Simulation summary

SrMgIn₂Ga₂ in P3̄m1 / PET-OMat-S (machine-learned potential) / E_f -0.3 eV atom⁻¹
Ta3WC3 in R3m / DFT-PBEsol / E_f -0.4 eV atom⁻¹
ordered In₀.₅Ga₀.₅As₀.₅Sb₀.₅ in P4/mmm / DFT-HSE06 / E_f 0.0 eV atom⁻¹
BaIrGa6 in P4/mmm / optB88-vdW (remark: doubtful: it includes the strain energy of another functional's geometry) / E_f -0.4 eV atom⁻¹
Sc2Sn2O7 in C2/m / LAK / E_f -2.7 eV atom⁻¹
Sr₂W₃O₈ in C2/m / DFT-HSE06 (remark: doubtful: it includes the strain energy of another functional's geometry) / E_f -2.2 eV atom⁻¹
GaAlSTeSe in P1, P1-ordered, unlike-pair fraction 36% / r2SCAN+D3(BJ) (remark: doubtful: it includes the strain energy of another functional's geometry) / E_f -0.8 eV atom⁻¹
Al₃SbO₇ in R3m / DFT-HSE06 / E_f -2.4 eV atom⁻¹
Sc₂Pb in P4/nmm / OFR2 / E_f -0.5 eV atom⁻¹
Co₂AgCu in Cm / DFT-r2SCAN / E_f 0.2 eV atom⁻¹
La₃Ir₇Pd₂ in R3̄m / DFT-PBEsol / E_f -0.5 eV atom⁻¹
Zr₂AgNi₃In₂ in P4̄m2 / WC / E_f -0.3 eV atom⁻¹
WSn₂S₄Se₂ in P1, P1 site ordering / rVV10 / E_f -0.5 eV atom⁻¹
LaFe2CoC in P4/mmm / r2SCAN+rVV10 / E_f 0.3 eV atom⁻¹
Mn₃C in Pnma / DFT-r2SCAN / E_f 0.2 eV atom⁻¹; vs observed: formation enthalpy = -15.062 kJ/mol (298 K)
PbTiTeO₆ in P6̄c2 / MACE-MPA-0 (machine-learned potential) / E_f -1.9 eV atom⁻¹